Simulation summary

C16H10Br12 (space group P-1) by r2SCAN+rVV10 shifted to the HSE06 gap => refractive index extrapolated to infinite wavelength 1.92, ε_∞ 3.69, 589 nm refractive index 2.00, zero-frequency electronic birefringence Δn(0) 0.209, Δn(589 nm) 0.278, Abbe no. 14
rubidium cadmium bromide (RbCdBr3) (space group Pnma) by r2SCAN+rVV10 shifted to the HSE06 gap => refractive index extrapolated to infinite wavelength 1.87, ε_∞ 3.50, 589 nm refractive index 1.92, zero-frequency electronic birefringence Δn(0) 0.015, Δn(589 nm) 0.016, Abbe no. 28
Cs2SrCd2O4 (space group C2/m) by r2SCAN shifted to the HSE06 gap => refractive index extrapolated to infinite wavelength 1.90, ε_∞ 3.62, 589 nm refractive index 1.97, zero-frequency electronic birefringence Δn(0) 0.160, Δn(589 nm) 0.186, Abbe no. 16
VN3S2Br2 (space group P-1) by r2SCAN+rVV10 shifted to the HSE06 gap => refractive index extrapolated to infinite wavelength 2.45, ε_∞ 5.98, 589 nm refractive index 2.65, zero-frequency electronic birefringence Δn(0) 0.470, Δn(589 nm) 0.653, direct absorption edge (α = 1 μm⁻¹) 1.64 eV